Simulation summary

Compound	Symmetry	Theory	Volume per atom [A^3/atom]
B4MgTi	#191	r2SCAN meta-GGA	9.1
BiO3Sb	#33	DFT (PBEsol)	17.1
PbS2Ta	#194	r2SCAN meta-GGA	21.9
BiBr3Sr3	#221	r2SCAN+rVV10	38.0